We ran PBEsol on NaAgLiSb (P63mc) (-0.5% (0001) biaxial strain) and found that its lowest optical phonon at the zone centre (negative if imaginary) is 47.51 cm⁻¹.
When Fe2Ga2Ge (P-3m1) is calculated with PBEsol (remark: not the ground state), the volume is 13.7 Å³/atom.